At the HSE06 hybrid DFT level, the (100) face of tetragonal BeCd3S4 (space group I-42m) (t_film = 11.2 Å) shows a mean distance to the nearest neighbour of 2.246 Å, a distance between the film's outermost nuclei of 11.37 Å and a shortest distance between two atoms of 2.025 Å.
According to DFT-LDA, a (0001) surface slab of CoNi2 (roughly 12 Å in thickness, a {111} face of the cubic parent, outermost nickel substituted with iron) has a net moment of 1.5 μB/atom.